Within r2SCAN, SrNi6Zn6 [Immm] is found to have a unscreened plasma energy of free electrons of 3.74 eV, a least unscreened plasma energy over polarisations of 2.79 eV, a lowest plasmon of 12.60 eV, a plasmonic quality −ε1/ε2 at 633 nm of 0.53, a sunlight absorbed by an opaque piece of 35 % and a daylight through a 10 nm film of 28 %.

Within r2SCAN, IrPd2Zn4 [I4/mmm] is found to have a unscreened plasma energy of free electrons of 5.59 eV, a least unscreened plasma energy over polarisations of 4.78 eV, a lowest plasmon of 12.85 eV, a plasmonic quality −ε1/ε2 at 633 nm of 0.04, a sunlight absorbed by an opaque piece of 42 % and a daylight through a 10 nm film of 29 %.

Within r2SCAN, LiCu2Sn [P63/mmc] is found to have a unscreened plasma energy of free electrons of 6.15 eV, a least unscreened plasma energy over polarisations of 6.00 eV, a lowest plasmon of 13.86 eV, a sunlight absorbed by an opaque piece of 44 %, a daylight through a 10 nm film of 42 % and a width of hyperbolic range of 0.00 eV.

Y3Mg3IrZn2 [P-62m] was studied in r2SCAN, where its unscreened plasma energy of free electrons equals 3.62 eV, its least unscreened plasma energy over polarisations equals 3.06 eV, its lowest plasmon equals 12.43 eV, its plasmonic quality −ε1/ε2 at 633 nm equals 0.43, its sunlight absorbed by an opaque piece equals 38 % and its daylight through a 10 nm film equals 35 %.

Within r2SCAN, NbNiAu [P-6m2] is found to have a unscreened plasma energy of free electrons of 5.81 eV, a least unscreened plasma energy over polarisations of 5.13 eV, a lowest plasmon of 13.04 eV, a sunlight absorbed by an opaque piece of 38 %, a daylight through a 10 nm film of 11 % and a width of hyperbolic range of 0.00 eV.

beta-RhBi2 was studied in r²SCAN+rVV10, where its unscreened plasma energy of free electrons equals 2.04 eV, its least unscreened plasma energy over polarisations equals 1.58 eV, its lowest plasmon equals 16.38 eV, its sunlight absorbed by an opaque piece equals 45 %, its daylight through a 10 nm film equals 22 % and its width of hyperbolic range equals 0.00 eV.

Within r2SCAN, CaPt4Sb2 [P42/mnm] is found to have a unscreened plasma energy of free electrons of 3.53 eV, a least unscreened plasma energy over polarisations of 3.34 eV, a lowest plasmon of 14.22 eV, a plasmonic quality −ε1/ε2 at 633 nm of 0.07, a sunlight absorbed by an opaque piece of 42 % and a daylight through a 10 nm film of 30 %.

Within r2SCAN, δ′-Ti2N is found to have a unscreened plasma energy of free electrons of 3.09 eV, a least unscreened plasma energy over polarisations of 2.72 eV, a lowest plasmon of 14.98 eV, a plasmonic quality −ε1/ε2 at 633 nm of 0.01, a sunlight absorbed by an opaque piece of 43 % and a daylight through a 10 nm film of 23 %.

Within r2SCAN, Y3HfRh4 [P4/mmm] is found to have a unscreened plasma energy of free electrons of 4.40 eV, a least unscreened plasma energy over polarisations of 3.90 eV, a lowest plasmon of 11.39 eV, a plasmonic quality −ε1/ε2 at 633 nm of 0.39, a sunlight absorbed by an opaque piece of 42 % and a daylight through a 10 nm film of 44 %.

Within r2SCAN, Ba3Au2Zn2 [Immm] is found to have a unscreened plasma energy of free electrons of 3.23 eV, a least unscreened plasma energy over polarisations of 2.72 eV, a lowest plasmon of 7.29 eV, a plasmonic quality −ε1/ε2 at 633 nm of 0.78, a sunlight absorbed by an opaque piece of 37 % and a daylight through a 10 nm film of 39 %.

ScTa4B6 [Cmmm] was studied in r2SCAN, where its unscreened plasma energy of free electrons equals 3.86 eV, its least unscreened plasma energy over polarisations equals 2.97 eV, its lowest plasmon equals 22.48 eV, its sunlight absorbed by an opaque piece equals 45 %, its daylight through a 10 nm film equals 26 % and its width of hyperbolic range equals 0.00 eV.

Cu2ScTe3 [C2/m] was studied in r²SCAN+rVV10, where its unscreened plasma energy of free electrons equals 2.54 eV, its least unscreened plasma energy over polarisations equals 1.80 eV, its lowest plasmon equals 16.05 eV, its sunlight absorbed by an opaque piece equals 64 %, its daylight through a 10 nm film equals 45 % and its width of hyperbolic range equals 0.00 eV.

MgNiIr2 [C2/m] was studied in r2SCAN, where its unscreened plasma energy of free electrons equals 4.95 eV, its least unscreened plasma energy over polarisations equals 3.01 eV, its lowest plasmon equals 15.08 eV, its plasmonic quality −ε1/ε2 at 633 nm equals 0.39, its sunlight absorbed by an opaque piece equals 34 % and its daylight through a 10 nm film equals 21 %.

Within r²SCAN+rVV10, Y3P2Te [P63/mmc] is found to have a unscreened plasma energy of free electrons of 3.12 eV, a least unscreened plasma energy over polarisations of 0.58 eV, a lowest plasmon of 16.34 eV, an interband onset of 0.85 eV, a sunlight absorbed by an opaque piece of 63 % and a daylight through a 10 nm film of 55 %.

Within r2SCAN, MoCr3Ga2C2 [P3m1] is found to have a unscreened plasma energy of free electrons of 2.29 eV, a least unscreened plasma energy over polarisations of 1.05 eV, a lowest plasmon of 19.25 eV, a sunlight absorbed by an opaque piece of 46 %, a daylight through a 10 nm film of 21 % and a width of hyperbolic range of 0.00 eV.

Within r2SCAN, PrCuPb [P63/mmc] is found to have a unscreened plasma energy of free electrons of 2.64 eV, a least unscreened plasma energy over polarisations of 1.84 eV, a sunlight absorbed by an opaque piece of 48 %, a daylight through a 10 nm film of 34 % and a mean interband ε2 from 800 to 2500 nm of 28.

NaCl-type PrO was studied in r2SCAN, where its unscreened plasma energy of free electrons equals 7.53 eV, its lowest plasmon equals 3.83 eV, its interband onset equals 1.08 eV, its width of clear window above plasmon equals 1.60 eV, its plasmonic quality −ε1/ε2 at 633 nm equals 4.1 and its sunlight absorbed by an opaque piece equals 14 %.

Within r2SCAN, BaRhP [Cmce] is found to have a unscreened plasma energy of free electrons of 2.39 eV, a least unscreened plasma energy over polarisations of 1.61 eV, a lowest plasmon of 11.58 eV, a plasmonic quality −ε1/ε2 at 633 nm of 0.12, a sunlight absorbed by an opaque piece of 57 % and a daylight through a 10 nm film of 45 %.

YZr5N6 [C2/m] was studied in r2SCAN, where its unscreened plasma energy of free electrons equals 6.69 eV, its least unscreened plasma energy over polarisations equals 6.32 eV, its lowest plasmon equals 2.95 eV, its width of clear window above plasmon equals 0.21 eV, its plasmonic quality −ε1/ε2 at 633 nm equals 9.2 and its sunlight absorbed by an opaque piece equals 14 %.

Within r2SCAN, TiTaWRh [P4mm] is found to have a unscreened plasma energy of free electrons of 3.58 eV, a least unscreened plasma energy over polarisations of 2.46 eV, a lowest plasmon of 13.43 eV, a plasmonic quality −ε1/ε2 at 633 nm of 0.25, a sunlight absorbed by an opaque piece of 37 % and a daylight through a 10 nm film of 15 %.

Within r2SCAN, Rh6PtGa [C2/m] is found to have a unscreened plasma energy of free electrons of 3.63 eV, a least unscreened plasma energy over polarisations of 3.24 eV, a plasmonic quality −ε1/ε2 at 633 nm of 0.92, a sunlight absorbed by an opaque piece of 22 %, a daylight through a 10 nm film of 13 % and a width of hyperbolic range of 0.00 eV.

Within r2SCAN, CaNi2RhB [P4/mmm] is found to have a unscreened plasma energy of free electrons of 2.42 eV, a least unscreened plasma energy over polarisations of 2.13 eV, a lowest plasmon of 14.26 eV, a plasmonic quality −ε1/ε2 at 633 nm of 0.48, a sunlight absorbed by an opaque piece of 40 % and a daylight through a 10 nm film of 25 %.

Within r2SCAN, SrC8 [P6/mmm] is found to have a unscreened plasma energy of free electrons of 5.13 eV, a least unscreened plasma energy over polarisations of 1.65 eV, a lowest plasmon of 3.38 eV, a width of clear window above plasmon of 0.37 eV, a plasmonic quality −ε1/ε2 at 633 nm of 2.9 and a sunlight absorbed by an opaque piece of 35 %.

SrCuZn [P-6m2] was studied in r2SCAN, where its unscreened plasma energy of free electrons equals 5.78 eV, its least unscreened plasma energy over polarisations equals 4.72 eV, its lowest plasmon equals 7.14 eV, its plasmonic quality −ε1/ε2 at 633 nm equals 1.3, its sunlight absorbed by an opaque piece equals 29 % and its daylight through a 10 nm film equals 44 %.